According to transition-state theory on HSE06-D3(BJ)//r2SCAN+rVV10, the reaction O-H* + RuO4 → O-RuO3(OH)* at a full inhibitor layer of methanesulfonic acid (bound by MeSO3H + OH* → CH3SO3* + H2O; 3.4 per nm²) on amorphous SiO2 with 4.1 OH per nm² (1.45 nm² cell, gas at 10 Pa) (remark: not checked against measurements; one patch of a glass that a learned potential made; the slab has a lower form; with estimated vibrations) has a log10(k/s⁻¹) from the adsorbed state at 250 °C of -9.3.
At the r²SCAN level, O-vacancy defect near the interface of an amorphous ZrO2 film on amorphous Al2O3 (distance to interface 2 = 0.6 Å, in a-ZrO2, nearest neighbors 1 × Al, 3 × Zr) (remark: one site in one model; a metastable level in HSE06; a nearby site is lower; a lower state of another sort isn't counted; a lower structure may be missing; the same calculation in HSE06 missed its lab check) shows a thermodynamic charge-state transition energy (+2/+1) measured from the valence band top of amorphous ZrO2 of 2.79 eV.
At the r2SCAN on r2SCAN+rVV10 geometries level, one Ar atom in amorphous HfO2 (at one cell's lowest site, centred 1.68 Å from the nearest atom of the undisturbed glass, closest contact Ar to O 2.62 Å) (remark: not checked against measurements; a learned potential made the glass; bonds of the glass change) shows an insertion energy (from the gas phase, negative when bound) of 1.95 eV.
According to r2SCAN+rVV10, benzaldehyde adsorbed on amorphous Al2O3 with 7.2 OH per nm² (molecularly adsorbed at 0.90 per nm²) (remark: one small patch, and a learned potential made the glass; the surface is metastable, as it has a lower form) has a closest bonding distance of adsorbate O to surface Al of 2.00 Å, a largest-magnitude change in C-C bond length on adsorption (signed) of -0.029 Å and a largest change in C–O bond distance upon adsorption of 0.029 Å.
At the transition-state theory on r2SCAN+rVV10 level, the etch step (*Si)SiH2Cl + HF(g) + H2O(g) → *SiH + H2O(g) + SiH2ClF(g) (HF breaking the last Si-Si back bond, with H2O as the proton's relay) on Si(111):H (1 H per top Si) (computational cell spanning 1.15 nm² in the surface plane) (remark: this method missed its lab check on barriers) shows a log₁₀ of the surface reaction rate constant k (s⁻¹) from the adsorbed state at 25 °C of -7.6, a log₁₀ of the surface reaction rate constant k (s⁻¹) from the adsorbed state at 250 °C of 0.0 and a log₁₀ of the surface reaction rate constant k (s⁻¹) from the adsorbed state at 600 °C of 3.9.
According to LDA, the polar Pca2₁ phase of ZrO2 with 3.12 cat.% Sc and Cl on 1.56% of anion sites (zero stress, one Zr31ScO63Cl special quasirandom structure (SQS)) has a direction-averaged clamped-strain static permittivity of 24.7, a low-frequency dielectric constant along [100], the long axis, at constant strain of 21.5, an ε22^S (static) of 26.6 and a static dielectric constant along the polar c axis at fixed strain of 25.9.
At the rev-vdW-DF2 level, cyclo[CCCCH(O)CHCH]_ad → CCHCHCH(O)CC_ad on the (321) surface of Mo (remark: this method missed its lab check; the barrier may be too low, as DFT didn't follow the whole path) shows an activation energy from the adsorbed reactant of 0.66 eV.
According to RPBE-D3//r2SCAN+rVV10, ZnEt2 adsorbed on bare AlN(10-10) (coverage 0.59 per nm², reacted: split into ZnC2H5 (on N) and C2H5 (on Al), 1 Zn-C bond opened) (remark: not checked against measurements; other products may be lower) has an E_ads for reactive adsorption from the gas phase (negative if exothermic) of -2.58 eV.
At the B3LYP-D4/C-PCM with 12 explicit outer waters level, the neutral complex [Co(H3SiO4)(OH)(H2O)4] in water (octahedral, quartet, ligand bound by 1 O, protonated at O ×3; ligand, in any protonation state: silicate) shows an avg. d(Co–O_ligand) of 2.110 Å, a ⟨r(Co–OOH)⟩ of 2.055 Å, a mean Co–O(aqua) distance of 2.200 Å, a number of hydrogen bonds donated to outer-sphere water molecules of 8 and a total number of HBs accepted from the outer solvating waters of 9.
At the r2SCAN+rVV10 level, a C atom (bonded to 3 H and N; one of 8 alike) of intact adsorbed Zr(NMe2)4 on Ru(0001)-(2×2) with 0.25 ML of O in hcp sites (areal coverage of 0.99 per square nanometer) shows a C-H bond length (min) of 1.09 Å, a largest bond length d(C–H) of 1.10 Å, an interatomic distance between bonded C and N atoms of 1.48 Å and a Δz above the uppermost heavy atom of the adsorbate-free surface of 1.7 Å.
At the PBEsol on rescaled r2SCAN geometries level, the complex of substitutional Cu_Al with off-centre S_Al in aluminum (Al) (space group Fm-3m, cubic) (separated by 5.08 Å, their lattice sites by 4.88 Å, no host atom adjacent to both, 3 Al around S, 108-site supercell) (remark: the same calculation in r2SCAN missed its lab check on indium's pairs in Cu and Ag; takes r2SCAN's k-mesh correction, which is too large for this functional; may include binding to the vacancy beside S; may not be converged with the k-mesh) shows an E_bind (> 0 attractive, < 0 repulsive) of 0.055 eV.
According to CCSD(T)//ωB97X-D3(BJ), the dissociation of gaseous CHF=CH into C2H2 and F (parent molecule: 2-fluorovinyl radical) (remark: not checked against measurements) has an energy required to break the bond at T = 0 K of 1.87 eV.
At the RPBE//rev-vdW-DF2 level, the reaction CH2CH* → C2H2* + H* on Ni-terminated δ-Ni2Si(100) (axes b < a < c) shows an activation energy from the adsorbed reactant of 1.14 eV.
At the CCSD(T)//ωB97X-D3(BJ) level, gaseous GaClI2 (name: chlorodiiodogallium) (remark: not checked against measurements; probably a little low, as the bonds to iodine come out too short) shows an electron affinity (vertical) of 0.73 eV and a vertical electron detachment energy of the anion of 3.00 eV.
According to RPBE//r2SCAN+rVV10, the reaction O-H* + HfCl4 → O-HfCl3* + HCl (first ligand exchange) on 4H-SiC(0001), with one OH on each top Si atom (cell cross-section 0.98 nm² parallel to the surface) (remark: r2SCAN+rVV10 missed its lab check on barriers; on the hexagonally stacked one of this polytype's two terraces) has an Ea (relative to the adsorbed state) of 0.27 eV, an apparent activation energy (TS relative to the separated reactants) of 1.03 eV, an energy barrier of the reverse surface reaction, from adsorbed products of 0.85 eV and an overall energy barrier including desorption (largest rise from any state to a later one) of 1.03 eV.
According to HSE, a near-interface oxygen vacancy at Al2O3/4H-SiC(0001) (5.3 Å into the amorphous Al2O3 from interface 2, the C face, (000-1), of 4H-SiC against Al2O3, at a site bonded to 3 Al, Fermi level at the VBM of 4H-SiC, against O2 molecules) (remark: one site in one model; a lower structure may be missing; not checked against measurements) has an E_f (q = +2) of 2.07 eV.